Calculated properties

crystal, space group, case, theory, remark, result
CuAuPtFe, I-4m2, -, PBEsol, doubtful, magnetocrystalline anisotropy energy (positive for an easy axis) -0.585 meV/atom; MAE per unit volume (positive for easy-axis anisotropy) -6.777 MJ/m³
Fe2CrCSn, P4/mmm, -2% biaxial strain in the (001) plane, rVV10, doubtful, magnetocrystalline anisotropy energy (positive for an easy axis) 0.121 meV/atom; MAE per unit volume (positive for easy-axis anisotropy) 1.651 MJ/m³; M_orb for the most magnetic atomic species 0.019 Bohr magnetons; ΔE vs. the undeformed cell 10.31 meV/atom; average of the two in-plane principal stresses (tension taken as positive) -6.919 GPa